Computed values

With rev-vdW-DF2, we obtain for the (11-20) surface of AuInBi [P63mc] (9.0 Å film) a N(E) within ~0.2 eV of EF of 0.358 states/eV per atom.
Calculations on a nanosheet of trigonal HfSTe [P3m1] (1 layer) with TM yield an electron affinity χ of 4.63 eV.
With v2-sregTM, we obtain for orthorhombic WAg(1 0 0) [Cmme] (6.3 Å film) a work function φ of 4.20 eV.
Calculations on Ga(Si) (4-fold site) in tetragonal PuIr₂Si₂ [P4/nmm] (25% Ga) with r2SCAN meta-GGA (remark: not the ground state) yield a N(E) within ~0.4 eV of EF of 0.905 states/eV per atom, an electron spin polarization in an energy window around EF of 46.69 %, a net spin magnetization integrated over the cell of 9.934 Bohr magnetons and a largest atomic spin magnetic moment of 4.889 Bohr magnetons.